First-principles data

According to r2SCAN+rVV10, α-In2Se3-like monolayer Ga2S3 (at -4% biaxial strain, in a form with sixfold metals and the middle anion off-centre, on the polar form's lattice) (remark: not checked against measurements) has a ΔE relative to the polar phase of 111.34 meV per 5-atom cell. According to r2SCAN+rVV10, monolayer Ga2Se2Te in the α-In2Se3 structure with atomic sequence Se–Ga–Te–Ga–Se from bottom to top (in a form that is polar, but stacked as AbBaC, on the polar form's lattice) (remark: not checked against measurements; rough, as the gap is nearly or fully closed; the gap closes away from the polar form, so it's sensitive to the k-mesh; the polar form is unstable) has a ΔE relative to the polar phase of -0.87 meV per 5-atom cell. At the r2SCAN level, monolayer AlGaSe2Te in the α-In2Se3 structure (bottom to top: Se-Al-Te-Ga-Se) (relative to the fourfold-metal-below polar form, a polar AbBaC stacking on its own relaxed lattice) (remark: not checked against measurements; the gap closes away from the polar form, so it's sensitive to the k-mesh; the polar form is unstable) shows a ΔE relative to the polar phase of -19.84 meV per 5-atom cell. According to r2SCAN+rVV10, an α-In2Se3-type monolayer of AlGaSSe2 (Se-Al-S-Ga-Se from the bottom) (the polar form is the one with its fourfold metal below, lowest form kept from a search in a 2×1 cell, on the polar form's lattice, space group P3m1) (remark: not checked against measurements; the polar form has no barrier to reversal; only roughly relaxed, and may have returned to the polar or another known form) has a ΔE relative to the polar phase of -291.00 meV per 5-atom cell, a magnitude of the vacuum-level difference across it of 1.95 V and a thickness d (outermost atomic plane to outermost atomic plane) of 6.02 Å. At the PBEsol level, monolayer In2SSe2 in the α-In2Se3 structure with atomic sequence Se–In–S–In–Se from bottom to top (in a form that is polar, but stacked as AbBaC, on its own relaxed lattice) (remark: not checked against measurements) shows a ΔE relative to the polar phase of 9.95 meV per 5-atom cell. At the PBEsol level, an α-In2Se3-type monolayer of AlGaSe3 (Se-Al-Se-Ga-Se from the bottom) (the polar form is the one with its fourfold metal below, in a form with sixfold metals and the middle anion centred (AbCaB), on the polar form's lattice) (remark: not checked against measurements) shows a ΔE relative to the polar phase of 53.52 meV per 5-atom cell. At the r2SCAN+rVV10 level, Al2Se2Te quintuple layer of α-In2Se3 type (Te-Al-Se-Al-Se from the top) (the polar form is the one with its fourfold metal below, lowest form kept from a search in a 1×1 cell, on the polar form's lattice, space group P3m1) (remark: not checked against measurements; only roughly relaxed, and may have returned to the polar or another known form) shows a ΔE relative to the polar phase of 8.00 meV per 5-atom cell, a magnitude of the vacuum-level difference across it of 1.54 V and a thickness d (outermost atomic plane to outermost atomic plane) of 6.34 Å. According to PBEsol, an α-In2Se3-type monolayer of AlGaTe3 (Te-Al-Te-Ga-Te from the bottom) (the polar form is the one with its fourfold metal below, in the reversed form with its fourfold metal above, on the polar form's lattice) (remark: not checked against measurements; the gap closes away from the polar form, so it's sensitive to the k-mesh; the polar form is unstable) has a ΔE relative to the polar phase of -402.60 meV per 5-atom cell. According to HSE06 on r2SCAN+rVV10 geometries, monolayer AlInSeTe2 in the α-In2Se3 structure (bottom to top: Te-Al-Se-In-Te) (energy zero: polar form, fourfold metal down, structure: AbCaB, sixfold metals, middle anion centred, lattice of the polar form) (remark: not checked against measurements) has a ΔE relative to the polar phase of 709.18 meV per 5-atom cell. At the r2SCAN level, an α-In2Se3-type monolayer of In2SeTe2 (Se-In-Te-In-Te from the bottom) (energy zero: polar form, fourfold metal down, structure: AbCaB, sixfold metals, middle anion centred, lattice of the polar form) (remark: not checked against measurements; rough, as the gap is nearly or fully closed) shows a ΔE relative to the polar phase of 159.11 meV per 5-atom cell. According to r2SCAN+rVV10, an α-In2Se3-type monolayer of Ga2SeTe2 (Se-Ga-Te-Ga-Te from the bottom) (the polar form is the one with its fourfold metal below, in a form that is polar, but stacked as AbBaC, on its own relaxed lattice) (remark: not checked against measurements; rough, as the gap is nearly or fully closed; the gap closes away from the polar form, so it's sensitive to the k-mesh; the polar form is unstable) has a ΔE relative to the polar phase of 1.30 meV per 5-atom cell. According to r2SCAN, Ga2S2Se quintuple layer of α-In2Se3 type (Se-Ga-S-Ga-S from the top) (relative to the fourfold-metal-below polar form, a polar AbBaC stacking on its own relaxed lattice) (remark: not checked against measurements) has a ΔE relative to the polar phase of 7.32 meV per 5-atom cell. At the r2SCAN level, α-In2Se3-like monolayer In2S3 (at -1% biaxial strain, in a form with sixfold metals and the middle anion off-centre, on the polar form's lattice) (remark: not checked against measurements) shows a ΔE relative to the polar phase of -8.83 meV per 5-atom cell. At the r2SCAN level, 2D In2Se3 (monolayer, structure type α-In2Se3) (in a form with sixfold metals and the middle anion off-centre, on the polar form's lattice) (remark: not checked against measurements) shows a ΔE relative to the polar phase of 53.05 meV per 5-atom cell. According to PBEsol, an α-In2Se3-type monolayer of AlInSe2Te (Se-Al-Te-In-Se from the bottom) (the polar form is the one with its fourfold metal below, in the reversed form with its fourfold metal above, on the polar form's lattice) (remark: not checked against measurements; the gap closes away from the polar form, so it's sensitive to the k-mesh; the polar form is unstable) has a ΔE relative to the polar phase of -154.60 meV per 5-atom cell.